Computed values

LDA gives Al2BiLaO6 (space group R32) (ε_biax = +2% in the (0001) plane, all other strains zero) a computed minimum direct band gap of 2.579 eV. GLLB-SC gives beta-platinum(II) iodide (space group P2_1/c) (under +4.5% shear between [100] and [010]) a computed bandgap energy of 1.5 eV.